Simulation summary

Mg₂Sb₂O₅ [P3̄m1, #164] by rev-vdW-DF2 -> volume 13.1 Å³/atom
Al₆CuAg [P6̄m2, #187], at 2.5 GPa by PET-OMAD-S (machine-learned potential) -> volume 16.2 Å³/atom
CrFe₃Sc₂Si₄ [Pma2, #28] by PBE -> volume 13.3 Å³/atom
Pb₄InCo₄ [Fmmm, #69] by PBE -> volume 19.2 Å³/atom